Calculated properties

* HfTaNb2N4 in Pmm2, #25, (001) biaxial strain, ε = -1.5%: DFT (LDA) a 2.930 Å, cell parameter along the b axis 5.383 Å, cell parameter along the c axis 5.210 Å, mass density 12.15 g/cm^3, average nearest-neighbor distance ⟨dNN⟩ 2.165 Å, shortest Nb–neighbor distance in the first coordination shell 2.168 Å
* BeZnSeTe in Pmm2, #25: GW (G0W0 from PBE) calculated VBM–CBM gap 2.3 eV
* Ga5N4As in I-4m2, #119: PET-MAD-S 1.6 (machine-learned potential) (remark: without LO-TO splitting) highest-frequency Γ mode without LO–TO splitting 646 1/cm
* Au3Pb in Fm-3m, #225: PET-OMat-S (machine-learned potential) formation enthalpy 0.0 eV per atom